Calculated properties

According to band alignment (HSE06, as a correction to r2SCAN), a (10-2) slab of uranyl divanadate in P2_1/c (remark: about 1.0 eV more on a face of like energy) has a barrier for holes from GaN by HSE06 of 2.22 eV.